NiSi2 in Fm-3m, #225, V_Ni–F complex, F-Si coordination number 2, one Si leaves its site to form the antisite Si_Ni | DFT (r2SCAN) (remark: not checked against measurements) | ZPE-uncorrected E_bind(F_i–vacancy) with attraction taken as positive 0.92 eV | binding energy Eb between the vacancy and the F interstitial (zero-point vibrations included, positive if binding is favourable) 0.90 eV